formula & symmetry & case & method & remark & result \\
\hline
calcite-type VBO3 & R-3c & double counting: following, bands: pbesol, kelvin: 600 & PBEsol+DMFT at 600 K & - & relative contribution of one type of magnetic ion to the states at the poorer band edge (DMFT) 90 % \\
KAsTeO$_6$ & P312, trigonal & - & r²SCAN+rVV10 & - & shear modulus 37 GPa; elastic modulus 94 GPa \\
InAlSn & P3, trigonal & - & DFT (r2SCAN) & - & volume 26.7 Å^3/atom \\
Mn$_4$BeAlB$_4$ & Pmma, orthorhombic & - & DFT (r2SCAN) & - & net magnetic moment μ 0.00 μB per atom \\
W$_{19}$MoSi$_4$ & P4/mmm, tetragonal & along: 0 0 1 & DFT (r2SCAN) & - & theoretical tensile strength 34.5 GPa; strain at ultimate tensile strength (UTS) 16 % \\
strontium dioxide(11$\bar{2}$3) surface & P6$_3$/mmc, hexagonal & - & DFT (r2SCAN) & perhaps lowered by a distortion & surface energy σ 0.46 J/m2 \\
Ag$_6$Sn & Cmmm, orthorhombic & no spin & DFT (r2SCAN) & - & D$_{calc}$ 10.01 g/cm^3; energy of cohesion 2.90 eV/atom; electronic DOS g(E$_F$) 0.288 per eV per atom \\
Y$_2$FeRu(100) surface & I4/mmm, tetragonal & - & DFT (r2SCAN) & - & workfunction 3.21 eV \\